DFT-PBEsol run on Cd3HgZn2Se6 [P1, #1] finished: hole effective mass (harmonic mean over directions) = 0.109 m_e, G_VRH = 18.65 GPa, Hill Young's modulus EH = 50.34 GPa, maximum phonon frequency at Γ (simulation cell) = 212.4 1/cm, energy relative to the composition-weighted average of Cd2ZnSe3 and Hg2ZnSe3 in their Imm2 forms = 0.914 meV per atom, ν (Hill average) = 0.349
MS-B86bl run on gallium tantalate (GaTaO4) [F-43m, #216] (remark: doubtful) finished: hole effective mass (harmonic mean over directions) = 3.711 m_e
HISS run on Na2LiAu3C6 [R32, #155] finished: hole effective mass (harmonic mean over directions) = 0.843 m_e, G_VRH = 19.65 GPa, Hill Young's modulus EH = 50.83 GPa, elastic stiffness c11 = 24.51 GPa, elastic stiffness c12 = 17.02 GPa, elastic stiffness c13 = 0.79 GPa
DFT (LDA) run on NaSrTeI [R3m] finished: hole effective mass (harmonic mean over directions) = 0.765 m_e
DFT-r2SCAN run on K3Lu3SeS5 [P31m, #157] finished: hole effective mass (harmonic mean over directions) = 0.519 m_e, maximum phonon frequency at Γ (simulation cell) = 275.9 1/cm, energy relative to the composition-weighted average of KLuSe2 and KLuS2 in their P-3m1 forms = 3.149 meV per atom
r²SCAN+D3(BJ) run on Cs3BS3 [P63/m] finished: hole effective mass (harmonic mean over directions) = 2.863 m_e
r²SCAN+rVV10 run on In2GeCl2Br2 [Immm, #71] finished: hole effective mass (harmonic mean over directions) = 0.715 m_e, G_VRH = 9.03 GPa, Hill Young's modulus EH = 24.42 GPa, ν (Hill average) = 0.352, isotropic aggregate VP = 3.013 km/s
MVS run on CsNaCdO2 [C2/m, #12] (remark: doubtful) finished: hole effective mass (harmonic mean over directions) = 1.672 m_e